{"formula": "In5PtCa", "sg": "P4/mmm", "xc": "r²SCAN", "resistivity × MFP, worst axis [×10⁻¹⁶ Ω m²]": 18.0}
{"formula": "TiFeMgO4", "sg": "P41", "xc": "HSE06", "theoretical minimum vertical gap between the valence and conduction bands [eV]": 2.38}